First-principles data

Calculations on C6H3Cl3 in C2/c with LDA yield an electron effective mass of 4.50 m₀.